According to LAK on r2SCAN geometries, an H atom (neighbours Ga at 1.61 Å (which has 4 O), Ga at 1.79 Å (4 O); nearest O at 2.26 and 2.41 Å) at interstitial H (charge -1; as H on metal; nearest metals Ga at 1.6 Å, Ga at 1.8 Å, Ga at 2.6 Å, Zn at 2.7 Å and Zn at 3.4 Å) in underdense amorphous InGaZnO$_4$ of density 5.24 g/cm³ (remark: such values missed their lab check, which had only other elements; a learned potential made the glass; usually not the lowest form at this charge) has a ²H quadrupole coupling constant C_Q of 0.064 MHz and an asymmetry parameter η of the electric field gradient tensor of 0.63.